Computed values

compound & case & method & remark & base-10 logarithm of the per-site forward rate in s⁻¹ at 250 °C, assuming no reverse reaction \\
\hline
clean W(110) & reaction HfCp2Me2 → Hf(C5H5)2Me* + Me* (HfCp2Me2 = bis(cyclopentadienyl)dimethylhafnium) at a full inhibitor layer of (dimethylamino)trimethylsilane (bound by SiMe3(NMe2) → SiC5H14N* + ½ H2; 2.0 per nm²), less one molecule per cell,, A = 1.48 nm², P = 10 Pa & transition-state theory on r²SCAN+rVV10 & not checked against measurements; with estimated vibrations & 4.1 \\